Calculated properties

[DFT (r2SCAN)] La2SiO4(CN2) (P21/c): ε∞ (r2SCAN) = 3.87
[DFT (r2SCAN)] Na₇Al₂Sb₅ (P2₁/m, #11): ε∞ (r2SCAN) = 9.34
[DFT (r2SCAN)] Ca11Al14O32 (C2): ε∞ (r2SCAN) = 2.55
[DFT (r2SCAN)] CuCd₂InSe₄ (I4̄2m, #121): ε∞ (r2SCAN) = 9.25
[DFT (r2SCAN)] stannite-type Cu₂MgSnS₄: ε∞ (r2SCAN) = 7.72
[DFT (r2SCAN)] wurtzstannite Cu₂ZnSiSe₄: ε∞ (r2SCAN) = 8.01
[DFT (r2SCAN)] ZnInSbTe (R3m): ε∞ (r2SCAN) = 10.78
[DFT (r2SCAN)] KLaSiSe4 (P21): ε∞ (r2SCAN) = 4.88
[DFT (r2SCAN)] CaTi₂SnO₆ (Amm2, #38): ε∞ (r2SCAN) = 5.07
[DFT (r2SCAN)] C4O2S4 (P21/c): ε∞ (r2SCAN) = 3.53
[DFT (r2SCAN)] ReP₃ (Pnma, #62): ε∞ (r2SCAN) = 21.68
[DFT (r2SCAN)] Ge3TeSe2 (P3m1): ε∞ (r2SCAN) = 28.99
[DFT (r2SCAN)] Be2GeSiN4 (I-4): ε∞ (r2SCAN) = 4.60
[DFT (r2SCAN)] zircon-type LuVO₄ (I4₁/amd, #141): ε∞ (r2SCAN) = 4.14
[DFT (r2SCAN)] NaInO2 (R-3m): ε∞ (r2SCAN) = 3.58
[DFT (r2SCAN)] Zn₂TeS (Cm, #8): ε∞ (r2SCAN) = 6.77